With r²SCAN+rVV10, we obtain for AgZnGaSe3 (silver zinc gallium selenide) [Cm] a density of 5.58 g/cm³, an energy above competing phases of 21 meV/atom and a cohesive energy of 3.26 eV/atom.
With DFT (r2SCAN), we obtain for BiTi8O7 (bismuth titanium oxide) [Cmmm] a density of 5.89 g/cm³, an energy above competing phases of 29 meV/atom, a cohesive energy of 6.18 eV/atom and a states at Fermi level of 0.44 per eV per atom.
Calculations on Ag24CoSb7O32 [P1] with DFT (r2SCAN) yield a density of 7.63 g/cm³, an energy above competing phases of 23 meV/atom and a cohesive energy of 3.58 eV/atom.
Calculations on Cd4TeSe2S [I-42m] with r²SCAN+rVV10 yield a density of 5.51 g/cm³, an energy above competing phases of 11 meV/atom and a cohesive energy of 2.72 eV/atom.
With r²SCAN+rVV10, we obtain for Ca2HfO4 [Pbam] a density of 5.90 g/cm³, an energy above competing phases of 4 meV/atom and a cohesive energy of 6.80 eV/atom.
With DFT (r2SCAN), we obtain for Fe3Pt4Ga [Pmmm] a density of 14.95 g/cm³, an energy above competing phases of 31 meV/atom, a cohesive energy of 5.35 eV/atom and a states at Fermi level of 0.46 per eV per atom.
With DFT (r2SCAN), we obtain for the Sm-Ni-Rh compound Sm2NiRh [P21/m] a density of 8.94 g/cm³, an energy above competing phases of 0 meV/atom and a states at Fermi level of 0.60 per eV per atom.
With r²SCANh, we obtain for Ag16BiGa7Al8S32 [I-4] a density of 4.38 g/cm³ and an energy above competing phases of 17 meV/atom.
Calculations on Ca16Cr15NbO48 (calcium chromium niobium oxide) [P-1] with r²SCAN+U yield a density of 4.46 g/cm³ and an energy above competing phases of 43 meV/atom.
Calculations on the Ir-Be-Ga compound Ir2BeGa [Fm-3m] with MS2 yield a density of 15.69 g/cm³ and a states at Fermi level of 0.20 per eV per atom.
With r²SCAN+U, we obtain for Sr2MnSbO6 [I4/m] a density of 5.95 g/cm³ and an energy above competing phases of -23 meV/atom.
With r²SCAN+rVV10, we obtain for the Ba-In-Bi compound Ba5In2Bi6 [Pbam] a density of 6.97 g/cm³, an energy above competing phases of -11 meV/atom, a cohesive energy of 3.36 eV/atom and a states at Fermi level of 0.14 per eV per atom.
Calculations on OsCd3In8Sn4As16 [I-4m2] with r²SCAN+rVV10 yield a density of 5.84 g/cm³, an energy above competing phases of 86 meV/atom, a cohesive energy of 3.21 eV/atom and a states at Fermi level of 0.13 per eV per atom.
Calculations on inverse spinel Zn2SnO4 [P4322] with DFT (r2SCAN) yield a density of 6.42 g/cm³, an energy above competing phases of 8 meV/atom and a cohesive energy of 4.24 eV/atom. Measurements on Zn2SnO4 (spinel, Fd-3m) find a density of 6.393 g/cm³ (X-ray density).
With DFT (r2SCAN), we obtain for Cu4HfTe4 (copper hafnium telluride) [I-42m] a density of 7.05 g/cm³, an energy above competing phases of 39 meV/atom and a cohesive energy of 3.80 eV/atom.
Calculations on SrRuB (strontium ruthenium boride) [P4/nmm] with DFT (r2SCAN) yield a density of 4.63 g/cm³ and a cohesive energy of 5.09 eV/atom.